Calculated properties

Within r2SCAN+rVV10, the reaction HBr(g) → Br(surface) + 1/2 H2(g) on copper (110) surface, bare before adsorption, with 16.7 × 10¹⁴ Br atoms/cm² adsorbed (0.72 nm² supercell) (remark: this method missed its lab check; a rebuilt layer, which a real surface needn't reach) is found to have a mean reaction energy (from zero up to this coverage) of -0.95 eV.